DFT (r2SCAN) run on Sr2LaCu4O8 [Cmmm] finished: electrons per atom (filled shells, La 5d) = 1.2, band centre from the Fermi level (filled shells, La 5d) = -3.63 eV, electrons per atom (filled shells, La 4f) = 0.3, band centre from the Fermi level (filled shells, La 4f) = -2.37 eV, electrons per atom (filled shells, Cu 3d) = 9.2, band centre from the Fermi level (filled shells, Cu 3d) = -2.92 eV
r2SCAN+rVV10 shifted to the HSE06 gap run on CsLa3CCl6 [C2/m, no. 12] finished: refractive index at 589 nm (at 25° from c) = 1.61, refractive index at 589 nm (at 23° from a) = 1.69, refractive index at 589 nm (along b) = 2.40
r2SCAN+rVV10 run on Sr2CoIr [R3m] finished: mean Bader basin volume (Sr) = 34.6 Å³, mean Bader basin volume (Co) = 19.1 Å³, mean Bader basin volume (Ir) = 32.2 Å³
DFT (r2SCAN) run on Mn2ZnC [R3m, no. 160] finished: colour CIELAB (L*) = 75, colour CIELAB (a*) = 0.00, colour CIELAB (b*) = 3, colour CIELAB (C*) = 3
DFT (r2SCAN) run on ScZrPtGa [Amm2, no. 38] finished: plasma frequency = 3.38 eV, rms Fermi velocity = 3.45 ×10⁵ m/s, resistivity times mean free path = 16.1 ×10⁻¹⁶ Ω m², lowest plasma frequency = 2.46 eV, highest plasma frequency = 4.68 eV, resistivity times mean free path along best axis = 9.38 ×10⁻¹⁶ Ω m²
DFT (r2SCAN) run on MnIrPt14 [Amm2, no. 38] finished: mean Bader basin volume (Mn) = 9.4 Å³, mean Bader basin volume (Ir) = 15.6 Å³, mean Bader basin volume (Pt) = 15.6 Å³
DFT (r2SCAN) run on CaFeCoSi2 [I-4m2, no. 119] finished: field gradient Vzz (Ca) = -1.91 ×10²¹ V/m², field gradient's asymmetry (Ca) = 0.01, quadrupole coupling size (Ca) = 1.88 MHz, highest NQR line (Ca) = 0.403 MHz, field gradient Vzz (Fe) = 1.25 ×10²¹ V/m², field gradient's asymmetry (Fe) = 0.51
r2SCAN+rVV10 shifted to the HSE06 gap run on La4MgTe7 [Cm, no. 8] finished: refractive index at long wavelengths = 2.94, electronic permittivity = 8.66, refractive index at 589 nm = 3.43, birefringence at long wavelengths = 0.073, birefringence at 589 nm = 0.190, onset of direct absorption at 1 per μm = 1.74 eV
DFT (r2SCAN) run on PmAg2PuO6 [R-3, no. 148] finished: electron density of states mass = 18 m_e, effective density of conduction states at 300 K = 2e+21 per cm³, distance to the next conduction band of its spin = 0.01 eV, hole mass = 8.5 m_e, hole density of states mass = 16 m_e, effective density of valence states at 300 K = 1.7e+21 per cm³
r2SCAN+rVV10 shifted to the HSE06 gap run on Ba2SrPbS4 [Imma, no. 74] finished: onset of direct absorption at 1 per μm = 3.31 eV, computed onset above band gap = 0.42 eV, onset of direct absorption at 10 per μm = 3.83 eV, direct absorption at 589 nm = 0.00 per μm, efficiency of an ideal solar cell 0.5 μm thick by direct absorption = 1.9 %
r2SCAN+U run on SrMn6O11 [Cmc2_1, no. 36] finished: energy above hull = 21 meV/atom, density = 5.16 g/cm³
DFT (r2SCAN) run on ScNbSnC [P-6m2, no. 187] finished: electrons per atom (filled shells, Sn 5p) = 2.8, band centre from the Fermi level (filled shells, Sn 5p) = -3.36 eV, electrons per atom (filled shells, C 2p) = 3.3, band centre from the Fermi level (filled shells, C 2p) = -3.71 eV